First-principles data

| Formula | Space group | Method | Remark | K0 [GPa] |
|---|---|---|---|---|
| Pb3ZnSeTe3 | Cm | MACE-MPA-0 (machine-learned potential) | - | 17 |
| BaMg2Cu2 | I4/mmm | MACE-MPA-0 (machine-learned potential) | - | 35 |
| MoRhAg | Imm2 | PET-OMat-S (machine-learned potential) | - | 182 |
| Sr2AuCuAs2 | P-6m2 | HSE06 hybrid DFT | - | 60 |
| Sc3Pd2Ni | P4/mmm | MACE-MPA-0 (machine-learned potential) | - | 104 |
| W2Pt3 | I4/mmm | DFT (PBEsol) | - | 305 |
| Si2CSn | Fmm2 | DFT (PBEsol) | - | 100 |
| Nb3CN2 | Ima2 | SevenNet-0 (machine-learned potential) | - | 246 |
| Ti2TaCu6 | P6/mmm | EAM (force field) | - | 120 |
| V2MoSi | Ama2 | DFT (PBEsol) | - | 231 |
| Mo3Ni2 | C2/m | EAM (force field) | - | 157 |
| ZrTi3N2S2 | P3m1 | SevenNet-0 (machine-learned potential) | - | 178 |
| Zn2SeTe | I-42d | DFT (PBEsol) | - | 57 |
| In2Ga2AsSbP2 | Pm | PET-OMat-S (machine-learned potential) | - | 54 |
| ScPdCu | Cmcm | PET-OMat-S (machine-learned potential) | - | 111 |
| Y2ScCu | P4mm | DFT (PBEsol) | - | 56 |
| Mo4CoP | I422 | PET-OMat-S (machine-learned potential) | - | 247 |
| CoNi4Al5 | P4/mmm | EAM (force field) | - | 107 |
| CdZn3O4 | P-4m2 | MACE-MPA-0+D3(BJ) (machine-learned potential) | - | 121 |
| Fe3RuPt8 | C2/m | SevenNet-l3i5 (machine-learned potential) | not the ground state; doubtful: it relaxed to a cell whose proportions differ from the given one's by over 8% | 255 |
| TaCoNi | Imma | EAM (force field) | - | 183 |
| LaYCu2O2Te2 | P4mm | MACE-MPA-0 (machine-learned potential) | - | 73 |
| Zr3TaN | Pm-3m | PET-OMAD-S (machine-learned potential) | - | 148 |
| HfNi3Zn4 | I4/mmm | HSE06 hybrid DFT | - | 125 |
| PtTiTe3S | P3m1 | rVV10 | - | 40 |
| MgY2Rh | P4/mmm | MACE-MPA-0 (machine-learned potential) | - | 56 |
| Na2SnMg2Te4 | C2/m | DFT (PBEsol) | - | 21 |
| Al4SnAs2Se | I-42m | PET-MAD-S 1.6 (machine-learned potential) | - | 60 |
| SrLi2S2 | P-3m1 | vdW-DF3-opt2 | - | 46 |
| HfSn2GeO8 | C2/m | r2SCAN meta-GGA | - | 221 |
| Ti6HfTa2In3 | Cmmm | DFT (PBEsol) | - | 119 |
| Ra4AsP3H4 | R3m | PET-MAD-S 1.6 (machine-learned potential) | - | 31 |